DFT results

At the MGGAC level, Au substituting for Zn (site 2 of 5) in Ca2Zn7Ga [P-4m2] (7.14% Au) shows a mean density of states in a window of roughly ±0.4 eV centred on E_F of 0.395 states/eV per atom.
According to r2SCAN+rVV10, neutral Va_W (site 1 of 4) in W₁₁V₅ [P4/mmm] (supercell size: 32 atoms) has a mean density of states in a window of roughly ±0.4 eV centred on E_F of 0.631 states/eV per atom.
According to r2SCAN+SOC, In_Zn in Zn₃BaP₃ [Pm3̄n] (substitution level 1/12) (remark: doubtful: it includes the strain energy of another functional's geometry) has a substitution energy E_sub of 0.3 eV.
At the DFT-r2SCAN level, neutral v_Cd (next to 6 Te) in CdPb₂SeTe₂ [C2/m] (36-atom host supercell, chemical potentials taken from the elemental phases) (remark: doubtful: the cells may differ in a second way, such as a distortion that only some of them made, so their differences needn't come from the stated change) shows an E_form of 1.7 eV.
At the DFT-r2SCAN level, neutral Sn_Sc (site 1 of 2) in BiSnSc₄N₂ [P6̄m2] (supercell size: 32 atoms) shows a mean density of states in a window of roughly ±0.4 eV centred on E_F of 0.420 states/eV per atom.
At the DFT-PBEsol level, Cs₂As₂P [Fmmm] shows a hole effective mass m_h* harmonically averaged over directions of 0.535 m0 and a highest Γ-point phonon frequency of the simulation cell of 410.8 cm^-1.
At the DFT-r2SCAN level, the Ga₃Pd(100) surface [Cmcm] (5.1 Å thick layer) (remark: doubtful) shows a mean density of states in a window of roughly ±0.2 eV centred on E_F of 0.390 states/eV per atom.
At the DFT-PBEsol level, GaAgSc [P6̄m2] shows a heat of formation of -0.5 eV per atom.